Simulation summary

F-43m CdTe containing 9.0×10²⁰ cm⁻³ of Sb_Te defects (6.25% of Te sites), periodic array of neutral dopants, at the undoped r2SCAN+rVV10 lattice, no spin-orbit coupling; HSE06 on r²SCAN geometries (remark: this method missed its lab check); shift of the absorption onset to higher energy on adding as many holes to the rigid bands of the undoped host 0.392 eV; optical effective mass m*_opt (undoped host, rigid bands, same hole concentration) 0.616 m₀; unscreened plasmon energy of the undoped host at matched hole density in the rigid-band approximation (RBA) 1.42 eV